According to hybrid DFT (HSE06), Os incorporated on the Al sublattice in alpha-alumina (charge +1, spin 1, about C1 symmetry, nucleus: O with 3 Al at 1.87 to 2.04 Å and 1 Os at 1.94 Å, 1.94 Å from the atom with the most spin) (remark: not fully relaxed) has a principal ¹⁷O hyperfine value (smallest in size) of 7.91 MHz, a principal ¹⁷O hyperfine value (middle in size) of -7.93 MHz, a principal ¹⁷O hyperfine value (largest in size) of -10.9 MHz and a core-polarization part of the isotropic ¹⁷O hyperfine coupling of 7.47 MHz.

According to transition-state theory with Eckart tunneling on r²SCAN-D4//ωB97X-D3(BJ), the gas-phase formation of Rh(OOH)F5 and HF from RhF6 and H2O2 by protonolysis (remark: the same calculation in ωB97M-V missed its lab check on rates; in ωB97M-V at 300 °C it's limited by collisions, so only an upper bound; part of the path wasn't followed, so the barrier may be higher; needs a change of spin, so may be far slower; overstated, as the saddle lies below the reactants) has a log10 of the rate constant in cm³ molecule⁻¹ s⁻¹ (100 °C, quartet path, high-pressure limit) of -9.4, a log10 of the rate constant in cm³ molecule⁻¹ s⁻¹ (200 °C, quartet path, high-pressure limit) of -9.6, a log10 of the rate constant in cm³ molecule⁻¹ s⁻¹ (300 °C, quartet path, high-pressure limit) of -9.9 and a log10 of the rate constant in cm³ molecule⁻¹ s⁻¹ (400 °C, quartet path, high-pressure limit) of -10.1.

According to HSE06-D3(BJ)//r²SCAN+rVV10, the reaction Ge-H* + Si2Cl6 → Ge-Cl* + SiH(SiCl3)Cl2 (ligand's swap with surface hydrogen; SiCl3 = trichlorosilyl) on H-terminated Ge(100)-(2×1) with one H per dimer atom (1.28 nm² surface cell) (remark: not checked against measurements) has an activation barrier (from the adsorbed state) of 1.34 eV, a transition-state energy (relative to the separated reactants) of 0.60 eV, a reverse barrier (from the adsorbed products) of 1.20 eV and an overall barrier (largest rise from any state to a later one, desorption included) of 1.34 eV.

At the ωB97M-V/SMD//B3LYP-D4 with no outer waters level, the aqueous equilibrium [Rh(H2O)6]³⁺ + C3H4N2 ⇌ [Rh(C3H4N2)(H2O)5]³⁺ + H2O (ligand, in any protonation state: imidazole) (remark: this method missed its lab check; the method's mean absolute error on like measurements is 9.3 log units) shows a log10 of the binding constant at 25 °C of 13.4 and a standard Gibbs energy of reaction at 25 °C of -76.5 kJ/mol.

According to HSE06+D3(BJ), interstitial hydrogen near the interface between amorphous HfO2 and monolayer WS2 (4.3 Å from interface 1 in a-HfO2, coordinated by 1 Hf and 1 O in the +1 charge state and by 2 Hf in the -1 charge state) (remark: one site in one model; shallow levels aren't counted) has a stable charge across the gap of monolayer WS2 of 1 e.

According to optB88-vdW//rev-vdW-DF2, the reaction Ni(dmap)2* → Ni(CH3N(CH3)CH2C(CH3)O)(dmap)* + H* on Al/Ni-terminated NiAl(110) precovered with 4.9 Al(CH3) per nm² (1.64 nm² cell, dmap: 1-dimethylamino-2-propoxide) (remark: this method puts whole depositions too far uphill; the layer rearranges into a higher form than its reference, and a lower one may exist; an adsorbed state may be short-lived; close to its periodic image, so may depend on the cell's size) has a reaction energy (each species adsorbed separately) of 0.61 eV.

At the PBE0-D3(BJ)/SMD//B3LYP-D4 level, Ge–O bond cleavage by aqueous F⁻ in Ge(OH)3-OSiH3 (a cluster model of SiGe oxide) (no additional explicit waters, 1 M etchant, associative pathway) (remark: this method missed its lab check; the change with temperature is unreliable; with so few waters the barrier may be far off) shows a log10 of the Eyring rate per bond in s⁻¹ (80 °C, 1 mol/L of etchant) of 3.3.

At the rev-vdW-DF2 level, subsurface interstitial F under the Rh(110) surface (1.6 F atoms/nm², most stable site up to 2.15 Å deep) (remark: this method missed its lab check on pure metals; a host atom moved far off its site) shows an absorption energy (F taken from gaseous HF minus ½ H2, negative if exothermic) of 3.97 eV and an energy relative to F on the surface of 4.24 eV.

According to DFT (r2SCAN), interstitial O near the interfaces of the Hf0.5Zr0.5O2/SiO2/Si(001) structure (1.5 Å into the amorphous SiO2 from interface 2, the first interface of SiO2 with Hf0.5Zr0.5O2, bonded to 1 O + 1 Si at charge 0, bonded to 2 Si at charge -2, Fermi level at the VBM of Si, against O2 molecules) (remark: one site in one model; the defect moves or rebonds away from this site; its depth differs with its charge; not checked against measurements) has a formation energy (charge -1) of 0.62 eV.

According to DFT (r2SCAN), Pd on Al's site in Ta2AlC (space group P63/mmc) has a magnetic moment of Pd of 0 μB, a relaxation volume of 2.1 Å³, a shortest Pd-Ta distance of 2.86 Å and a shortest Pd-Al distance of 2.89 Å.

According to optB88-vdW//rev-vdW-DF2, C2H5(ads) on Ru(0001) with an initial acetylacetonate coverage of 2.5 per nm² (1.59 nm² cell, acac: acetylacetonate) (remark: the same calculation in rev-vdW-DF2 missed its lab check on clean surfaces) has a formation energy (against CH4(g) and H2(g)) of 1.04 eV.

According to DFT (r2SCAN), a Zn atom (bonded to 4 O; 3.40 Å from the defect) at interstitial H (charge -1; as H on metal; nearest metals Ga at 1.6 Å, Zn at 1.7 Å, Zn at 2.8 Å, Ga at 3.1 Å and Zn at 3.4 Å) in amorphous gallium-zinc oxide (1:2 Ga:Zn) (remark: such values missed their lab check; a learned potential made the glass; usually not the lowest form at this charge; includes a lasting rearrangement of the glass) has a quadrupole coupling C_Q of ⁶⁷Zn of -26.5 MHz and a field-gradient asymmetry η of 0.76.

At the r²SCAN+rVV10 level, the band of the antisymmetric Al-C stretch of CH3 bonded to Al (mixed with the skeletal bend at Al bonded to two C and two O; one mode per cell) at the reacting site before the step AlMe2* → AlMe* + Me* (earlier: AlMe3 monomer dissociates at its bond to Me) on bare amorphous InGaZnO4 (cell area 1.2 nm²) (remark: one small patch, and a learned potential made the glass) shows a mean length of the stretching bonds of 1.971 Å, a Cartesian force constant between the bond's two atoms (along the bond) of 11.0 eV/Å² and a share of the named motion in the band of 46 %.

According to ωB97M-V with measured sublimation enthalpies, the reaction Co(EtCp)2(g) + 4 chd(g) → Co(s) + 19/3 C6H6(g) + 6 H2(g) (chd: 1,3-cyclohexadiene) (remark: this method missed its lab check) has a reaction enthalpy at 298 K of -1.19 eV.

According to DFT (r2SCAN), Zr incorporated on the Ga sublattice neighboring a Ga monovacancy in monoclinic gallium oxide (4-fold O-coordinated Ga site (mean distance 1.84 Å) and 4-fold O-coordinated Ga site (mean distance 1.84 Å), total magnetic moment 2 μB for q = 0 and 1 μB for q = -1) (remark: it has rearranged away from the named sites; one charge is never the lowest (negative U); the host also self-traps holes; such energies were too low in their lab check) has a vertical photoionization energy (hole release from charge 0) of 1.85 eV.

At the r²SCAN+rVV10 level, the band of the bend of SiH bonded to three Si (8 modes per cell) at the reacting site after the step Si-H* + Ru(EtCp)(dmpd) → Si-Ru(EtCp)* + Hdmpd (dmpd = 2,4-dimethylpentadienyl) on H-terminated Si(100)-(2×1) (one H per dimer atom) (cell area 1.2 nm²) (remark: the product may have lower forms) shows a harmonic wavenumber (intensity-weighted mean) of 623 cm-1 and a harmonic wavenumber with D in place of H of 462 cm-1.

At the hybrid DFT (HSE06) level, Se incorporated on the N sublattice in β-silicon nitride (charge +2, spin 1/2, on the N site with 3 Si at a mean 1.73 Å, about C3h symmetry, nucleus: Si with 4 N at 1.72 to 1.74 Å, 4.4 Å from the atom with the most spin, mean of 6 alike) (remark: the isotropic part lacks core polarization) shows a principal ²⁹Si hyperfine value (smallest in size) of 0.23 MHz, a principal ²⁹Si hyperfine value (middle in size) of 0.58 MHz and a principal ²⁹Si hyperfine value (largest in size) of 0.67 MHz.

At the r²SCAN ΔSCF on r²SCAN+rVV10 geometries level, a C atom (in C5HF6O2; bonded to 3 F and C; one of 2 alike) of reacted hexafluoroacetylacetone (enol) (split into C5HF6O2 (on Ti) and H (on O)) on bare rutile TiO2(110) (coverage 0.87 per nm²) (remark: its lab check passed, but had no case like this; other products may be lower) shows a core-level C 1s binding energy (from the vacuum level of the adsorbate-free surface, calibrated to one measured line) of 297.88 eV.

At the HSE06 on r²SCAN+rVV10 geometries level, layered hexagonal ZnO alloyed with Mn (4.17% of the cation sublattice), flat layers imposed (unstressed, disorder represented by a single Zn46Mn2O48 quasirandom cell) (remark: not checked against measurements) shows a highest filled level relative to the wurtzite phase's (aligned at the anions) of 0.37 eV and a lowest empty level relative to the wurtzite phase's (aligned at the anions) of 0.05 eV.

According to r²SCAN+rVV10, CoCp2 adsorbed on bare GaN(10-10) (associative (non-dissociative) adsorption at 1.01 nm⁻²) (remark: partly dissociated, with a bond stretched by over 18%) has a deformation energy of the surface of 1.11 eV, a deformation energy of the adsorbate of 5.05 eV, an interaction energy of the deformed adsorbate and surface of -7.88 eV and a nonlocal dispersion term of the adsorption energy of -0.76 eV.

According to transition-state theory with Eckart tunneling on ωB97M-V//ωB97X-D3(BJ), the gas-phase reaction HfCp2Cl2 + cyclo[CH2SiH2CH2SiH2] → Hf(CH2SiH2CH2SiH2Cl)Cp2Cl (second reactant: a molecular model of a carbosilane ring of two Si; surface modeled: a low-k organosilicate) (remark: not checked against measurements; another of the model's groups binds in the highest saddle, which may lie too low) has a log10 of the rate constant in cm³ molecule⁻¹ s⁻¹ (100 °C, high-pressure limit) of -35.3, a log10 of the rate constant in cm³ molecule⁻¹ s⁻¹ (200 °C, high-pressure limit) of -31.3, a log10 of the rate constant in cm³ molecule⁻¹ s⁻¹ (300 °C, high-pressure limit) of -28.6 and a log10 of the rate constant in cm³ molecule⁻¹ s⁻¹ (400 °C, high-pressure limit) of -26.8.

According to ωB97M-V/SMD//B3LYP-D4, Si-Ge bond breaking by F⁻(aq) in SiGe modeled as a Si(OH)F2-GeH3 cluster (3 additional explicit H₂O, etchant at 1 mol L⁻¹, associative reaction path) (remark: this method missed its lab check; ωB97M-V's barriers for Ge and SiGe are far above those from measured etch rates) has a Gibbs energy barrier at 25 °C (largest rise from the reactants or any minimum reached first) of 50.5 kJ/mol, a log10 of the Eyring rate per bond in s⁻¹ (25 °C, 1 mol/L of etchant) of 3.9 and a log10 of the second-order Eyring rate constant per bond in L mol⁻¹ s⁻¹ (25 °C, dilute limit) of 5.9.

At the DD-PBE0 on HSE06 geometries level, Sr on Hf's site next to a vacancy of O in HfZrO4 (space group Pc) (polar orthorhombic phase, Hf and Zr in alternate (001) planes, charge +1, spin 1/2, on the O site with 2 Hf and 1 Zr at a mean 2.11 Å, about C1 symmetry, nucleus: Zr with 7 O at 2.07 to 2.26 Å, 2.07 Å from the atom with the most spin) (remark: this charge is never the stable one) shows a quadrupole coupling eQVzz/h of ⁹¹Zr of -26.4 MHz and a net spin on the atom (in its Voronoi cell) of -0.006 electrons.

According to r²SCAN+rVV10, a short-circuited metal-ferroelectric-metal capacitor with (001)-oriented Pca21 HfO2 and RuAl(110) electrodes (single-domain film of 8 cation layers, sharp interfaces, RuAl (CsCl structure) strained to the film lattice, P relative to cubic fluorite) (remark: not checked against measurements) has an out-of-plane electric field in the film (negative if it opposes the polarization) of 3.8 MV/cm.

According to DFT (r2SCAN), Hf migration by the interstitial mechanism in Ta5N6 (space group P63/mcm) (remark: not checked against measurements; the ideal crystal is unstable in this method) has an energy of the true interstitial above the lowest form, where it takes a host atom's site of 0.38 eV.

According to r²SCAN+rVV10, the band of the in-plane vibration of H bonded to three Mo (mixed with the up-and-down vibration of H bonded to three Mo; the higher in wavenumber of 2 such; one mode per cell) at the reacting site after the step SiHMe3 → SiMe3* + H* on bare (110)-oriented Mo (cell area 1.1 nm²) (remark: the product may have lower forms) has a share of the named motion in the band of 63 %.

According to LAK on r²SCAN geometries, an O atom (bonded to 3 Ga; 2.37 Å from the defect) at interstitial H (charge -1; as H on metal; nearest metals Ga at 1.5 Å, Ga at 2.7 Å, Ga at 2.8 Å, Ga at 2.9 Å and Ga at 3.1 Å) in amorphous indium-gallium oxide (1:5 In:Ga) (remark: such values missed their lab check; a learned potential made the glass; usually not the lowest form at this charge) has a quadrupole coupling C_Q of ¹⁷O of 4.99 MHz.

According to r²SCAN-D4//ωB97X-D3(BJ), gaseous Ga(NCO)3 (name: tris(isocyanato)gallium) (remark: not checked against measurements; this method's vertical and adiabatic electronic energies are in an impossible order, so at least one is poor) has a vertical ionization energy of 10.50 eV and an adiabatic ionization energy of 10.56 eV.

According to r²SCAN+rVV10, a gain peak (mostly the O-H stretch of hydrogen-bonded OH bonded to Si) in the infrared difference spectrum (after less before, reacting groups only, field normal to the surface, 20 cm-1 line width) of the step O-HfBr3* + NH3 → O-HfBr2(NH2)* + HBr (earlier: HfBr4 binds at O-H and loses Br as HBr) on α-cristobalite SiO2(101) with 4.9 single silanols per nm² (1.6 nm² cell) (remark: such values missed their lab check in r2SCAN+rVV10; the product may have lower forms) has a harmonic wavenumber of 3120 cm-1.

At the RPBE on r²SCAN geometries level, vacancy-assisted Os migration in platinum dialuminide (space group Fm-3m) (occupying the Al lattice site, associated with a missing Al atom) (remark: not checked against measurements) shows a solute-vacancy binding energy (positive if they attract) of 0.95 eV.

At the optB88-vdW on rev-vdW-DF2 geometries level, an ordered monolayer of the carboxylic acid C13H26O2 (R-COOH → RCOO* + ½ H2, R = dodecyl) on bare (100)-oriented ZrN surface (remark: not checked against measurements; a small difference, which magnifies errors) shows a reaction energy per added molecule (on going from 3.18 to 3.82 per nm², negative if favourable) of -5.0 eV and a reaction energy per added molecule (on going from 3.82 to 4.77 per nm², negative if favourable) of -4.4 eV.

At the r²SCAN with semicore states level, a Zn atom (bonded to 4 O at 1.94 to 2.05 Å) in amorphous Ga-Zn oxide (Ga:Zn = 1:5) (defect-free, quenched sample 3) (remark: such values missed their lab check; a learned potential made the glass) shows a quadrupole coupling C_Q of ⁶⁷Zn of -15.3 MHz.